Simulation summary

Compound & Symmetry & System & Method & Remark & Result \\
\hline
clean Ru(0001) & - & reaction Ru(EtCp)2 → C14H17Ru* + H* (by C-H scission; Ru(EtCp)2 = bis(ethylcyclopentadienyl)ruthenium) at a full inhibitor layer of 3-hexyne (bound by hexyne → C6H9* + ½ H2; 3.2 per nm²), 1.57 nm² cell & r²SCAN+rVV10 & an unconfirmed saddle & C–H distance between the reacting atoms in the transition state 1.52 Å; H–Ru distance between the reacting atoms in the transition state 2.63 Å; C–Ru distance between the reacting atoms in the transition state 2.28 Å \\
Li2La2Ge3 & Cmcm & r2SCAN structure, axes a < c < b & LAK & - & product of bulk resistivity and electron mean free path for current along a, with constant mean free path 61.7 ×10⁻¹⁶ Ω m²; resistivity–mean free path product for transport along b, constant-λ approximation 177 ×10⁻¹⁶ Ω m²; (ρ₀λ)_c, constant mean free path 60.7 ×10⁻¹⁶ Ω m²; ρ$_{0λ}$ from the directionally averaged conductivity in the constant-mean-free-path approximation 78.2 ×10⁻¹⁶ Ω m² \\
gaseous Mg(CF3)2 & - & name: bis(trifluoromethyl)magnesium & binary-encounter-Bethe (BEB) theory on Hartree-Fock orbitals with an ωB97M-V threshold & not checked against measurements & electron-impact total ionization cross section (TICS) at 12 eV 0.103 Å²; electron-impact total ionization cross section (TICS) at 15 eV 0.442 Å²; electron-impact total ionization cross section (TICS) at 20 eV 1.38 Å²; electron-impact total ionization cross section (TICS) at 30 eV 4.47 Å²; electron-impact total ionization cross section (TICS) at 50 eV 8.14 Å²; electron-impact total ionization cross section (TICS) at 70 eV 9.77 Å² \\
Be-alloyed rock-salt MgO containing 1 Be in place of Mg per 16 formula units & - & (111) film at -2% biaxial strain, space group Cm, pseudocubic axes a ≤ b ≤ c & PBEsol on r²SCAN+rVV10 geometries & not checked against measurements & average Born effective charge of Mg along the a axis 1.95 e; site-averaged b-axis Born effective charge of magnesium 1.95 e; Born effective charge along c averaged over all Mg ions 1.95 e; average Born effective charge of Be along the a axis 2.06 e; site-averaged b-axis Born effective charge of beryllium 2.06 e; Born effective charge along c averaged over all Be ions 2.05 e \\
amorphous oxide of Ga and Zn in the atomic ratio 5:1 & - & O atom (bonded to 1 Ga and 2 Zn; to 2 Ga and 1 Zn without the defect; 3.67 Å from the defect) at interstitial H (charge -1; as a hydroxyl; nearest metals Ga at 2.3 Å, Ga at 2.4 Å, Ga at 2.4 Å, Ga at 2.9 Å and Ga at 3.0 Å) & r2SCAN & such values missed their lab check; a learned potential made the glass; metals trap two of the electrons, and in HSE06 such forms are almost never as stable as charge +1 & electric quadrupole coupling constant C_Q of the O-17 nucleus 3.55 MHz; EFG asymmetry parameter η 0.41 \\
melt-quenched amorphous InGaZnO$_4$ (quench rate 3 K/ps) & - & O atom (neighbours Zn at 1.96 Å (which has 4 O), In at 2.04 Å (4 O), In at 2.13 Å (6 O), Zn at 2.15 Å (3 O); 2.62 Å from the defect) at an O vacancy (charge 0; the missing O was bonded to 1 In, 1 Ga and 2 Zn; nearest metals Zn at 1.7 Å, Ga at 1.8 Å, Zn at 2.3 Å, In at 2.4 Å and Zn at 2.9 Å), 1 eV broadening, energy scale calibrated to ZnO's measured peak & r²SCAN with half a core hole & not checked against measurements; a learned potential made the glass & σ$_{peak}$ (O K-edge absorption, 1st of 4 peaks) 0.58 Mb; O K-edge XAS intensity at the top of peak 2 of 4 (as a cross section) 1.05 Mb; absolute height of the 3rd of 4 oxygen K-edge absorption peaks 1.03 Mb; σ$_{peak}$ (O K-edge, peak 4 of 4) 0.75 Mb \\
gas-phase dissociation EtCp → C7H8 (SMILES CCC1=CC=C[C]1) + H & - & parent molecule: ethylcyclopentadienyl radical & r²SCAN-D4//ωB97X-D3(BJ) & not checked against measurements & bond dissociation energy D_0 4.70 eV \\
TiN(111), with a full layer of NH in the places of the next N & - & reaction N-H* + HfCl4 → N-HfCl3* + HCl, 0.93 nm² cell & r²SCAN+rVV10 & - & H–Cl separation at the saddle point for the bond that forms 1.49 Å; Hf–N separation at the saddle point for the bond that forms 2.20 Å; d$_{TS}$(N–H) of the bond cleaved in the reaction 1.45 Å; d$_{TS}$(Hf–Cl) of the bond cleaved in the reaction 3.41 Å; lower bound for the imaginary normal-mode frequency of the first-order saddle point 618 cm⁻¹; ZPE correction to E$_{TS}$ (reference: separated reactants) -0.11 eV \\
aqueous conversion of [Co(C3H3O4)(H2O)5]⁺ (octahedral, quartet, ligand bound by 1 carboxyl O, protonated at carboxyl O) to [Co(C3H3O4)(H2O)4]⁺ (octahedral, quartet, ligand bound by 2 carboxyl O, protonated at carboxyl O) & - & balanced by liquid water; ligand, in any protonation state: malonate & ωB97M-V/SMD//B3LYP-D4 with no outer waters & not checked against measurements & standard Gibbs energy change (ΔG°, 25 °C) 2.7 kJ/mol \\
near-interface oxygen vacancy in a-Al$_2$O$_3$/a-InGaZn$_4$O$_7$ & - & 2.2 Å into the amorphous InGaZn4O7 from interface 1 & TASK & one site in one model; a metastable level in HSE06; a lower structure may be missing; the same calculation in HSE06 missed its lab check & trap energy E$_T$ − E$_V$ for the +2/+1 transition, with respect to the a-InGaZn$_4$O$_7$ valence band 1.20 eV \\
AlBrCl$_2$(ads) on Al$_3$Ta(110) with Al termination & - & - & rev-vdW-DF2 & this method missed its lab check & adsorption energy ΔE$_{ads}$ (exothermic negative) -2.37 eV; reaction energy to form it from solid aluminum and gaseous HBr, HCl and H$_2$ -5.36 eV \\
4H-SiC & P6$_3$mc, no. 186 & magnesium on the silicon site, 4H polytype, charge -1, spin 1/2, on the quasi-cubic site of Si, about Cs symmetry, nucleus: Si with 4 C at 1.85 to 1.89 Å, 1.85 Å from the atom with the most spin, mean of 2 alike & HSE06 & the isotropic part lacks core polarization & Fermi-contact hyperfine coupling a for silicon-29 28.5 MHz; axial spin-dipolar term b of the ²⁹Si A-tensor (A∥ = a$_{iso}$ + 2b) 0.65 MHz \\